Calculated properties

When YCoC (space group P42/mmc) is calculated with HSE06, the net moment is 0.65 μB per atom. When MnPtCu2 (space group I4/mmm) (+4.5% uniaxial strain along [110]) is calculated with PBEsol (remark: without LO-TO splitting), the top optical phonon is 244 cm⁻¹. When Rb2VF4 (space group I4/mmm) (+1% biaxial strain in the (001) plane, other dimensions held) is calculated with LC-ωPBE, the net moment is 0.00 μB per atom. We ran HSE06 on Mg2HgZnTe4 (space group Pmm2) (cell parameters taken from Cd2HgZnTe4) and found that its calculated band gap is 1.72 eV. When Hg4S3Te (space group Amm2) is calculated with Stillinger-Weber (force field), the bulk modulus is 60 GPa. We ran r²SCAN+D4 on NaAgF2 (space group P63/mmc) and found that its volume is 13.1 Å³ per atom. When TiSnS2Te2 (space group P3m1) is calculated with r²SCAN+D3(BJ), the density of states within about 0.2 eV of the Fermi level is 0.285 states/eV per atom. We ran r2SCAN on Ti2InN (space group C2/m) and found that its density of states within about 0.4 eV of the Fermi level is 0.559 states/eV per atom. When trinickel aluminide (Ni3Al) (space group Fm-3m) is calculated with PBEsol, the volume is 11.0 Å³ per atom. When SrTaO3 (space group Imma) is calculated with HSE06, the density of states within about 0.4 eV of the Fermi level is 0.197 states/eV per atom. When ZrIr2Pd (space group P4/mmm) is calculated with BEEF-vdW, the volume is 16.1 Å³ per atom. When copper carbodiimide (CuCN2) (space group Cmcm) is calculated with PET-OMat-S (machine-learned potential), the energy of formation is 0.31 eV per atom. When FrInS2 (space group C2/c) is calculated with r2SCAN, the energy of formation is -1.13 eV per atom. When BeCd2Hg2Se5 (space group I-4m2) is calculated with LDA, the calculated band gap is 0.00 eV. When HfTiN2 (space group I4_1/amd) is calculated with PBEsol, the energy of formation is -1.87 eV per atom. When PNO (space group Cc) is calculated with HSE06, the calculated band gap is 6.74 eV. We ran HSE06 on MoWO5 (space group I4mm) (remark: without LO-TO splitting) and found that its top optical phonon is 942 cm⁻¹. We ran MACE-MPA-0+D3(BJ) (machine-learned potential) on Ca3MgO4 (space group Cmmm) (ε_[001] = -0.8%, uniaxial) and found that its energy relative to the unstrained cell is 0.492 meV/atom and its uniaxial stress, positive in tension is -1.572 GPa. We ran TM on CrPt5 (space group P-62m) (remark: not the ground state) and found that its volume is 14.8 Å³ per atom. We ran HSE06 on VTaC2 (space group R-3m) (cell parameters taken from HfTaC2) and found that its calculated band gap is 0.00 eV. We ran revTPSS on C14 zirconium dialuminide and found that its volume is 17.4 Å³ per atom. We ran MS0 on InGa2AsSb2 (space group P3m1) (-1.5% (10-10) biaxial strain) and found that its density of states within about 0.2 eV of the Fermi level is 0.055 states/eV per atom, its energy relative to the unstrained cell is 1.773 meV/atom and its mean in-plane stress, positive in tension is -1.498 GPa. When AuBPAs (space group Pmm2) is calculated with r2SCAN, the energy of formation is -0.07 eV per atom. When La2Al2Se3S (space group Pm) is calculated with r2SCAN, the volume is 23.8 Å³ per atom.